Crystal, Case, Theory, Remark, Result
hydroxyl-covered (0001) face of alpha-Al₂O₃ with 15.3 bridged OH groups/nm², "band of the antisymmetric Al-O stretch of OH bonded to two Al (one mode per cell) at the reacting site after the step Ru(chd)(CO)3 → Ru(chd)(CO)2* + CO (chd = 1,3-cyclohexadiene), cell covering 1.4 square nanometres", r2SCAN+rVV10, "not checked against measurements; the product may have lower forms; less sure, as it couples to atoms that were held", out-of-plane IR intensity per cell 14 km/mol
α-cristobalite SiO₂(101) surface with 4.9 single silanol groups per nm², "band of the wag of CH2 bonded to C and O (mixed with the umbrella of CH3 bonded to C; 3 modes per cell) at the reacting site after the step O-H* + Hf(OEt)4 → O-Hf(OEt)3* + EtOH, cell covering 1.6 square nanometres", r2SCAN+rVV10, such values missed their lab check in r2SCAN+rVV10; the product may have lower forms, intensity-weighted average harmonic wavenumber 1395 cm^-1